Calculated properties

TeO2 in Ima2, (010) surface, 13.1 Å film; MACE-MPA-0 (machine-learned potential); surface energy per unit area 0.33 J m-2
CuAu-ordered CuInS₂, Ta substituting for In (Ta_In), site fraction 1/8; HSE06 hybrid DFT (remark: doubtful: it includes the strain energy of another functional's geometry); ΔE_sub 1.26 eV
ZrCoGa₂ in #63, neutral N interstitial defect (Nᵢ), pure-element reservoirs, 32-atom supercell; HSE06 hybrid DFT (remark: doubtful: it includes the strain energy of another functional's geometry); defect formation energy 0.29 eV
VSiO₃, slab model of the (001) surface, with a thickness of about 10 Å, orientation given in the ordered crystal's own axes; r2SCAN meta-GGA (remark: not the ground state); total magnetic moment per atom 0.50 μB per atom
NaFeO₆I(112̄0) in #149, 10.0 Å thick; PBEsol+U; total magnetic moment per atom 0.44 μB per atom
HgZn₅S₃Se₃ in #6, neutral vacant Se site (Va_Se) (site 2 of 3), pure-element reservoirs, 24-atom supercell; DFT-LDA (remark: doubtful: it includes the strain energy of another functional's geometry); defect formation energy 4.13 eV
CuMnSnSe4 in Imma, neutral Sn-on-Mn antisite, 28-atom cell, from the pure elements; r2SCAN meta-GGA (remark: doubtful: it includes the strain energy of another functional's geometry); defect formation energy 1.60 eV
Ti6Ta2Mo in P-3; HSE06 hybrid DFT; calculated bandgap energy 0.00 eV
NbP₂(110) in #12, 6.0 Å thick; PET-OMAD-S (machine-learned potential); surface energy per unit area 1.66 J m-2
Ru₄Pd₄SbAs₃ in #215; r2SCAN meta-GGA; bulk modulus 182 GPa
Pd4AuSn in C2/m, (100) surface, 12.5 Å film; r2SCAN+SOC; work function Φ 4.41 eV
Sc2AsTe in P63/mmc, neutral As interstitial, 32-atom cell; HSE06 hybrid DFT (remark: doubtful: the average over energy may be far from the value at the Fermi level itself, and can even change the other way); D(E) averaged from about 0.4 eV below to about 0.4 eV above EF 0.386 states/eV per atom
Ta₇NbC₈ in #10, neutral vacant C site (Va_C) (site 3 of 4), supercell of 32 atoms; r2SCAN meta-GGA; D(E) averaged from about 0.4 eV below to about 0.4 eV above EF 0.318 states/eV per atom
Y8ZnAl2 in C2/m, (010) surface, 7.6 Å film; GGA-PBEsol; D(E) averaged from about 0.2 eV below to about 0.2 eV above EF 1.319 states/eV per atom
PtAg₂(001) in #10, 12.3 Å thick; r2SCAN meta-GGA; surface energy per unit area 1.26 J m-2
Sc₂RuCo in #225; r2SCAN meta-GGA; lattice parameter a 6.298 Å
YZnSn₂(100) in #129, 4.3 Å thick; GGA-PBEsol; D(E) averaged from about 0.2 eV below to about 0.2 eV above EF 0.769 states/eV per atom
Mg₂Cd₃S₂Se₃ in #8, Cu substituting for Mg (Cu_Mg) (next to 1 S and 3 Se), site fraction 1/6; BEEF-vdW (remark: doubtful: the moment doesn't fit the electron count, so bands are partly filled on this k-mesh); net spin magnetic moment per cell 0.666 μB; largest local magnetic moment (spin contribution) 0.224 μB
Zn₂SeTe in #8, neutral vacant Te site (Va_Te) (site 1 of 3), supercell of 36 atoms; GGA-PBEsol; mean outward displacement of first-shell atoms from the defect site -0.349 Å; maximum atomic displacement in the host lattice 0.736 Å
La₂Y₂AlGa₃ in #115; HSE06 hybrid DFT; calculated bandgap energy 0.00 eV
Sr2AgZn4Ga3 in P-4m2, neutral Zn interstitial, 30-atom cell, from the pure elements; MACE-MPA-0 (machine-learned potential); defect formation energy 1.16 eV
Al2PSb in I-42d, (110) surface, 4.1 Å film; HSE06 hybrid DFT; calculated bandgap energy 2.51 eV
RbLaTl₂Br₆ in #146; DD-RSH-CAM; calculated widest band gap in the vicinity of the Fermi level 6.096 eV; calculated ε(lowest unoccupied) − ε(highest occupied) 6.096 eV
Ti₆Al₂O(0001) in #164, 13.9 Å thick; SevenNet-l3i5 (machine-learned potential); surface energy per unit area 1.54 J m-2
BaCuAs in P63/mmc, neutral Ba vacancy, 24-atom cell, from the pure elements; PET-MAD-S 1.6 (machine-learned potential); defect formation energy 3.81 eV
Al₂Te₂ClBr in #8, neutral vacant Cl site (Va_Cl), pure-element reservoirs, 36-atom supercell; r2SCAN+D3(BJ); defect formation energy 3.69 eV
MgZn₇O₈ in #160, Ni substituting for Zn (Ni_Zn) (site 4 of 7), site fraction 1/21; r2SCAN+rVV10; ΔE_sub 1.75 eV
Ga2Al4AsSb5 in P3m1, neutral Ga-on-Al antisite (site 3 of 4), 36-atom cell; HSE06 hybrid DFT; calculated widest band gap in the vicinity of the Fermi level 0.680 eV; calculated ε(lowest unoccupied) − ε(highest occupied) 0.680 eV
ScTiGe₄, slab model of the (010) surface, ~9 Å thick, indexed on the ordered crystal's axes, outermost Sc replaced by Y; HSE06 hybrid DFT (remark: doubtful); work function Φ 4.06 eV
Ru₃Co₂(101̄0) in #164, 9.1 Å thick; r2SCAN meta-GGA (remark: doubtful: it includes the strain energy of another functional's geometry); surface energy per unit area 2.54 J m-2
IrCo₂(112̄0) in #187, 5.2 Å thick; HISS (remark: not the ground state; doubtful: it includes the strain energy of another functional's geometry); surface energy per unit area 2.04 J m-2
AsSeCl in #12; HSE06+D3; mean layer spacing 6.304 Å